DFT results

HISS gives H at an interstitial site in a-InGaZnO4 (Fermi energy at EC, chemical potential set by ½H2) (remark: a learned potential made the glass; not checked against measurements) a SD over samples of the formation energy at the ground-state site, q = +1 of 0.19 eV and a sample-to-sample standard deviation of the defect formation energy at the lowest-energy site (q = -1, only hydride configurations counted at q = -1) of 0.17 eV.
HSE06 on r²SCAN geometries gives an O atom (bonded to 1 Ga and 2 Zn; 3.15 Å from the defect) at interstitial H (charge -1; as a hydroxyl; nearest metals Ga at 2.4 Å, Zn at 2.5 Å, Zn at 2.5 Å, In at 2.6 Å and Ga at 2.8 Å) in a-In–Ga–Zn–O with cation ratio In:Ga:Zn = 1:2:1 (remark: such values missed their lab check; a learned potential made the glass; metals trap two of the electrons, and in HSE06 such forms are almost never as stable as charge +1) a C_Q (e²qQ/h) of ¹⁷O of 5.28 MHz.
r²SCAN+rVV10 predicts that the band of the torsion of OH bonded to Ga (the higher in wavenumber of 2 such; 2 modes per cell) on hydroxylated (010)-oriented β-Ga2O3 surface with 5.8 × 10¹⁴ terminal and 5.8 × 10¹⁴ bridging OH per cm² (in-plane cell area of 1.4 nm²) (remark: such values missed their lab check in r2SCAN+rVV10; noisy force constants) has a min. harmonic freq. in the band of 695 cm-1 and a ν̃_harm of the band's highest-wavenumber component of 701 cm-1.
r²SCAN+rVV10 predicts that a supported Rh_3 cluster on bare TiC(100) (energetically best arrangement flat on the substrate) has a shortest Rh-Rh internuclear distance in the cluster of 2.58 Å, a shortest distance to a surface C atom of 1.85 Å, an overall charge state of the cluster from Bader charge analysis of -0.76 e, a ms of the cluster (Hirshfeld, net) of 0.0 Bohr magnetons and an E_adh (vs. isolated cluster at its as-adsorbed geometry, positive if bound) of 10.26 eV.